Computed values

With AM05, we obtain for lonsdaleite germanium (4.5 GPa) a lowest optical-branch frequency at the BZ center (negative for an imaginary mode) of 43.70 cm⁻¹.
With SevenNet-0+D3(BJ) (machine-learned potential), we obtain for ZrHf$_{2}$Se$_{6}$ (P$\bar{3}$m1) (under biaxial strain of -0.8% in the (0001) plane) a lowest optical-branch frequency at the BZ center (negative for an imaginary mode) of 19.16 cm⁻¹.
With PET-OMat-S (machine-learned potential), we obtain for Hg$_{6}$CdSe$_{3}$Te$_{4}$ (R3m) a lowest optical-branch frequency at the BZ center (negative for an imaginary mode) of 13.90 cm⁻¹.
With DFT-PBEsol, we obtain for Zn$_{5}$HgSTe$_{5}$ (P3m1) a lowest optical-branch frequency at the BZ center (negative for an imaginary mode) of 19.48 cm⁻¹.
Calculations on BiGaNi$_{3}$ (P$\bar{6}$m2) with DFT (LDA) yield a lowest optical-branch frequency at the BZ center (negative for an imaginary mode) of 56.50 cm⁻¹.
Calculations on L12 La3In (Pm-3m) (+2% biaxial strain in the (110) plane) with DFT-PBE yield a lowest optical-branch frequency at the BZ center (negative for an imaginary mode) of 38.65 cm⁻¹.
Calculations on α-stannous oxide (under biaxial strain of +1.5% in the (001) plane) with PBE+D3(BJ) yield a lowest optical-branch frequency at the BZ center (negative for an imaginary mode) of 108.0 cm⁻¹.
With PET-MAD-S 1.6 (machine-learned potential), we obtain for InSc$_{2}$YN$_{4}$ (P4mm) (under biaxial strain of -2.25% in the (001) plane) a lowest optical-branch frequency at the BZ center (negative for an imaginary mode) of 113.6 cm⁻¹.